With B3LYP-D4/C-PCM with 12 explicit outer waters, we obtain for [Zr(C2H3O2)2(H2O)4]²⁺ in aqueous solution (dodecahedral, singlet, ligand bound by 4 carboxyl O; ligand, in any protonation state: acetate) a mean bond length from Zr to the ligand's carboxyl O of 2.258 Å, a mean bond length from Zr to water of 2.191 Å, a number of hydrogen bonds donated to the outer waters of 8 and a number of hydrogen bonds accepted from the outer waters of 2.